Computed values

Calculations on the (110) facet of CoPt2 (I4/mmm) (5.7 Å thick) with r2SCAN meta-GGA yield a work function of 5.26 eV.

Calculations on the (0001) facet of TiZn3 (P63/mmc) (8.5 Å thick) with GGA-PBEsol yield a work function of 4.06 eV.